compound, space group, theory, result
Ag1 Al2 Au1 S4, "P222₁, orthorhombic", PET-OMat-S+D3(BJ) (machine-learned potential), lowest optical phonon at the zone centre (negative if imaginary) -29.92 cm⁻¹
Au8 Sn1 Zn2, "C2/m, monoclinic", r²SCAN+SOC, density of states within about 0.4 eV of the Fermi level 0.271 states/eV per atom